Compound, Case, Functional, Remark, C_Q (e²qQ/h) of ¹¹⁵In [MHz], EFG tensor asymmetry
amorphous InGaZnO4, "In atom (bonded to 6 O at 2.16 to 2.23 Å), defect-free, quenched sample 2", r2SCAN, "such values missed their lab check, which had only other elements; a learned potential made the glass; the sign means little, as η is near 1", 73, 0.93